{"formula": "Pd1 Pt1 Zn1", "sg": "Cm", "xc": "r²SCAN", "unscreened free-carrier plasma energy ħω_p [eV]": 5.80, "minimum unscreened plasma energy over polarizations [eV]": 4.66, "−Re(ε)/Im(ε) at a wavelength of 633 nm": 0.47, "solar absorptance α_s (opaque) [%]": 32, "luminous transmittance T_lum for a 10 nm thin film [%]": 25, "width of the hyperbolic region [eV]": 0.00}
{"formula": "Ga3 V4", "sg": "I4/mmm", "xc": "r²SCAN", "shear modulus [GPa]": 69.9, "Young's modulus (Y) [GPa]": 174, "Poisson ratio": 0.24, "crystal density [g/cm3]": 6.77, "bulk modulus [GPa]": 112, "universal anisotropy": 0.84}
{"formula": "Fe1 N5 Sr6", "sg": "P63/mcm", "xc": "r²SCAN", "net spin moment [μB/atom]": 0.00}
{"formula": "Ba1 Ge3 O9 Rb4", "sg": "C2", "xc": "r²SCAN", "ΔH_f [eV/atom]": -2.08}
{"formula": "As2 Ca1 Hg1 Sr1", "sg": "Cmc21", "xc": "r2SCAN+rVV10", "d_NN(Hg–As) [Å]": 2.68, "d_NN(Ca–As) [Å]": 2.93, "d_NN(Sr–As) [Å]": 3.11}
{"formula": "Sc6 Se5", "sg": "C2/m", "xc": "r²SCAN", "real dielectric function ε_1(633 nm)": -6.1, "Im(ε) at 633 nm": 7.1}
{"formula": "Co2 Pd1 Si2", "sg": "P4/mbm", "xc": "r²SCAN", "net spin moment [μB/atom]": 0.00}
{"formula": "Au1 Ba1 Ge1", "sg": "P63/mmc", "xc": "r²SCAN", "real dielectric function ε_1(633 nm)": -2.6, "Im(ε) at 633 nm": 12}
{"formula": "Cu4 Sc1", "sg": "I4/m", "xc": "r²SCAN", "ΔH_f [eV/atom]": -0.17}
{"formula": "C13H12ClNO3S", "sg": "P-1", "xc": "r2SCAN+rVV10 shifted to the HSE06 gap", "refractive index in the long-wavelength limit": 1.76, "ε_inf": 3.11, "refractive index at 589 nm": 1.81, "birefringence Δn at long wavelengths": 0.226, "birefringence Δn at 589 nm": 0.245, "Abbe number": 23}
{"formula": "Ce(HCO2)3 (cerium formate)", "sg": "R3m", "xc": "r2SCAN+U", "Bader partial charge averaged over Ce sites [e]": 2.33, "Bader partial charge averaged over H sites [e]": 0.12, "Bader partial charge averaged over C sites [e]": 1.68, "Bader partial charge averaged over O sites [e]": -1.29}
{"formula": "C22H34I6N2Pd2", "sg": "P-1", "xc": "r2SCAN+rVV10", "main component V_zz of the EFG tensor at N [×10²¹ V/m²]": -2.05, "N quadrupolar asymmetry parameter η_Q": 0.12, "absolute value of eQV_zz/h at the nitrogen nucleus [MHz]": 1.02, "highest zero-field quadrupole resonance frequency of the N nuclei [MHz]": 0.791}